Calculated properties

r2SCAN meta-GGA predicts that an O atom (bonded to 1 In and 2 Ga at 1.80 to 2.05 Å) in amorphous InGaZnO<sub>4</sub> generated with a cooling rate of 270 K/ps (pristine structure from quench run 4) (remark: such values missed their lab check; a learned potential made the glass) has an oxygen-17 quadrupolar coupling C_Q of 4.48 MHz and a η<sub>Q</sub> of 0.74.